First-principles data

ZSM-22-type SiGeO4 (TON) with 12 CF2 linkages by the DFT code (rVV10) → stiffness under even strain 31.5 GPa, static permittivity 4.53, density 2.75 g/cm³